formula	space group	theory	net spin moment [Bohr magnetons per atom]
monoclinic YMn2AlZr2N6	Cm	r2SCAN meta-GGA	0.00
monoclinic MoSi2O7	P2_1	r2SCAN+rVV10	0.00
tetragonal CuPtO2	I4_122	r2SCAN+U	0.00
cubic LiMn2Al	Fm-3m	r2SCAN meta-GGA	0.00
rhombohedral Al2ZrS5	R3m	r2SCAN+rVV10	0.00
Ti4In3B2	Pmmm	r2SCAN meta-GGA	0.00
orthorhombic MgBeH4	Cmcm	r2SCANh	0.00
orthorhombic ZnGaPO	Pna2_1	r2SCAN+rVV10	0.00
tetragonal YCoMnO5	P4/mmm	r2SCAN+U	0.38
orthorhombic PtSiSb2	Pca2_1	r2SCAN+rVV10	0.00
BeSn2N2	Pm	r2SCAN meta-GGA	0.00
orthorhombic PdPt2Au	Cmmm	r2SCAN meta-GGA	0.00
monoclinic MnFeO3	C2/m	r2SCAN+U	0.00
monoclinic Mg3RuO5	P2_1/m	r2SCAN meta-GGA	0.00
triclinic GaMo3O6	P-1	r2SCAN meta-GGA	0.01
orthorhombic YAu3S3	Pbcm	r2SCAN+rVV10	0.00